Simulation summary

rock-salt MnS, lattice parameters set to CdS values / PBEsol / mean distance to the nearest neighbour: 2.704 Å / mean distance from the Mn site to its 6 nearest neighbours: 2.704 Å
rhombohedral Co8 Cu2 Ta1 Ti1 (space group R3m, no. 160), -3% [0001] uniaxial strain / r2SCAN (remark: doubtful) / density of states within about 0.4 eV of the Fermi level: 0.899 states/eV per atom / spin polarisation near the Fermi level: -53.09 % / largest spin moment on one atom: 1.676 μB
Sn3GeSi2N8 (space group Pm), +2.4% biaxial strain in the (001) plane / PBEsol / lattice constant a: 8.431 Å / lattice constant b: 3.253 Å / lattice constant c: 8.200 Å / density: 5.122 g/cm³ / mean distance to the nearest neighbour: 1.854 Å / shortest distance from Sn to its first shell of neighbours: 2.001 Å
monoclinic Ag7 Cu1 Ni4 Sn4 (space group Pm, no. 6) / PBE / lattice constant a: 5.809 Å / lattice constant b: 4.447 Å / lattice constant c: 10.61 Å / density: 9.380 g/cm³ / mean distance to the nearest neighbour: 2.690 Å / β of the conventional cell: 99.28 °
GeSe, sheet / HSE06 / calculated smallest direct gap: 3.241 eV
LaTiPt2 (space group Fm-3m) / PBEsol (remark: not the ground state; without LO-TO splitting) / top optical phonon: 157 cm⁻¹
trigonal Al2 Cd1 Pt1 (space group P-3m1, no. 164) / PET-OMAD-S (machine-learned potential) / lowest optical phonon at the zone centre (negative if imaginary): 46.96 cm⁻¹
TaWS4 (space group P-6m2) / rev-vdW-DF2 / density: 7.289 g/cm³ / mean distance to the nearest neighbour: 2.446 Å / lattice constant a: 3.247 Å / lattice constant c: 12.30 Å / mean distance from the S site to its 3 nearest neighbours: 2.446 Å
trigonal Si5 Sn1 (space group P3m1, no. 156) / r2SCAN / elastic Debye temperature: 493.0 K
monoclinic Hf2 N7 Ti5 (space group C2/m, no. 12), C2/m-type order, 48% pairs of dissimilar atoms / WC (remark: doubtful: it includes the strain energy of another functional's geometry) / energy relative to the C2/m order with 52% unlike pairs: -1.448 meV/atom
ScGaAs2 (space group R-3m) / PBEsol / energy of formation: -0.54 eV per atom
Mn6RuPd (space group P-6m2), +1.5% biaxial strain in the (0001) plane / SCAN / calculated band gap: 0.00 eV
trigonal Ge5 Si7 (space group P3m1, no. 156) / PBE / volume: 21.7 Å³ per atom
trigonal Pt3 S1 Se5 (space group P3m1, no. 156), +2% (0001) biaxial strain / PBE+D3(BJ) / lattice constant a: 3.816 Å / lattice constant c: 13.93 Å / density: 9.571 g/cm³ / mean distance to the nearest neighbour: 2.519 Å / shortest distance from Pt to its first shell of neighbours: 2.470 Å / longest distance from Pt to its first shell of neighbours: 2.536 Å
tetragonal Cu2 Ga1 Zn1 (space group P4/mmm, no. 123), lattice parameters set to NiCu2Zn values / LDA / lowest optical phonon at the zone centre (negative if imaginary): 174.9 cm⁻¹
tetragonal As1 Li1 Mn1 O4 (space group I-4, no. 82), -0.8% [001] uniaxial strain / PBE / mean transverse strain: 0.345 %